With DFT-r2SCAN, we obtain for the orthorhombic MnFe<sub>2</sub>Ge<sub>3</sub>(1 1 0) surface (Cmmm, orthorhombic) a surface energy of 1.41 J/m2.

With DFT-r2SCAN, we obtain for the cubic Ta<sub>3</sub>Al(1 1 1) surface (Pm-3n, cubic) a surface energy of 2.29 J/m2.

With DFT-r2SCAN, we obtain for the trigonal Sr<sub>24</sub>Hf<sub>5</sub>ZrO<sub>36</sub>(11-21) surface (P-3, trigonal) a surface energy of 1.04 J/m2.

With DFT-r2SCAN, we obtain for the (0001) surface of Mg3In (R-3m) a surface energy of 0.55 J/m2.